DFT results

1. orthorhombic PbCu2BeTe4 (Fmm2): PBEsol crystal density 6.556 g cm⁻³, mean nearest-neighbour distance 2.523 angstrom
2. orthorhombic In3BSb4 (Amm2): r2SCAN crystal density 5.710 g cm⁻³, mean nearest-neighbour distance 2.576 angstrom, a 4.395 angstrom, b lattice parameter 8.837 angstrom, cell length c 12.61 angstrom, average distance from the Sb site to its first coordination shell 2.600 angstrom
3. trigonal Nb6Ta2Ti (P-31m): r2SCAN crystal density 9.984 g cm⁻³, mean nearest-neighbour distance 2.818 angstrom, a 8.074 angstrom, cell length c 2.849 angstrom, ⟨dNN⟩ (Nb site, 14-fold coordination) 3.047 angstrom
4. monoclinic Pt2HfSe6 (C2/m): r²SCAN+D3(BJ) crystal density 8.256 g cm⁻³, mean nearest-neighbour distance 2.531 angstrom, a 12.29 angstrom, b lattice parameter 3.713 angstrom, cell length c 10.31 angstrom, conventional unit cell angle β 116.9 °
5. tetragonal CuPd5Co2 (I4/mmm): r2SCAN crystal density 10.66 g cm⁻³, mean nearest-neighbour distance 2.683 angstrom, a 5.465 angstrom, cell length c 7.447 angstrom, ⟨dNN⟩ (Co site, 12-fold coordination) 2.699 angstrom
6. orthorhombic VTaO4 (Pmn2_1): r2SCAN crystal density 7.308 g cm⁻³, mean nearest-neighbour distance 1.907 angstrom, a 3.070 angstrom, b lattice parameter 9.374 angstrom, cell length c 4.673 angstrom, ⟨dNN⟩ (V site, 6-fold coordination) 2.023 angstrom
7. monoclinic Sb4Se2S3 (C2/c): r²SCAN+D3(BJ) crystal density 4.559 g cm⁻³, mean nearest-neighbour distance 2.492 angstrom, a 10.69 angstrom, b lattice parameter 11.43 angstrom, cell length c 9.419 angstrom, conventional unit cell angle β 110.1 °
8. tetragonal Ga3Ni12Co (P4/mmm): r2SCAN crystal density 9.201 g cm⁻³, mean nearest-neighbour distance 2.480 angstrom, a 3.523 angstrom, cell length c 14.14 angstrom, ⟨dNN⟩ (Co site, 12-fold coordination) 2.471 angstrom
9. Ba2CuCd4Al3 (P-4m2): r2SCAN crystal density 5.689 g cm⁻³, mean nearest-neighbour distance 2.922 angstrom, a 4.792 angstrom, cell length c 11.04 angstrom, ⟨dNN⟩ (Cu site, 4-fold coordination) 2.713 angstrom
10. rhombohedral Sn3MgS4 (R-3m): r2SCAN crystal density 4.600 g cm⁻³, mean nearest-neighbour distance 2.811 angstrom, a 3.999 angstrom, cell length c 39.77 angstrom, ⟨dNN⟩ (Sn site, 6-fold coordination) 2.896 angstrom
11. PdNi2AuIn2 (Cmmm): r2SCAN crystal density 10.14 g cm⁻³, mean nearest-neighbour distance 2.618 angstrom, a 5.492 angstrom, b lattice parameter 8.896 angstrom, cell length c 4.359 angstrom, ⟨dNN⟩ (Au site, 6-fold coordination) 2.658 angstrom
12. orthorhombic W2Nb2CN2 (Imm2): r2SCAN crystal density 12.16 g cm⁻³, mean nearest-neighbour distance 2.149 angstrom, a 4.305 angstrom, b lattice parameter 4.345 angstrom, cell length c 8.668 angstrom, average distance from the W site to its first coordination shell 2.184 angstrom
13. Ge5Si10C (P3m1): r2SCAN crystal density 3.454 g cm⁻³, mean nearest-neighbour distance 2.293 angstrom, a 3.803 angstrom, cell length c 25.18 angstrom, ⟨dNN⟩ (Ge site, 4-fold coordination) 2.365 angstrom
14. monoclinic MnAu5Ag4 (P2/m): r2SCAN (remark: not the ground state) crystal density 14.17 g cm⁻³, mean nearest-neighbour distance 2.828 angstrom, a 7.044 angstrom, b lattice parameter 2.972 angstrom, cell length c 8.495 angstrom, conventional unit cell angle β 104.2 °
15. trigonal P2Se3 (P-3m1): r²SCAN+D3(BJ) crystal density 4.735 g cm⁻³, mean nearest-neighbour distance 2.544 angstrom, a 3.607 angstrom, cell length c 9.300 angstrom, ⟨dNN⟩ (P site, 6-fold coordination) 2.588 angstrom
16. tetragonal SnNaTe2 (I4/mcm): r2SCAN crystal density 5.163 g cm⁻³, mean nearest-neighbour distance 3.084 angstrom, a 8.291 angstrom, cell length c 7.428 angstrom, ⟨dNN⟩ (Na site, 10-fold coordination) 3.569 angstrom